Calculations on rhombohedral BiGaO₃ (R3c) with r2SCAN with spin-orbit coupling yield a valley splitting of the valence edge in r2SCAN of 23 meV. With r2SCAN, we obtain for cubic GdHfOs₂ (Fm3̄m) a magnetic moment of 1.78 μB/atom. With r2SCAN, we obtain for monoclinic Li₂ZrBr₅Cl (Cc) a formation energy of -1.75 eV/atom. Calculations on monoclinic CdFeVO₅ (C2/c) with r2SCAN+U yield a formation energy of -1.90 eV/atom.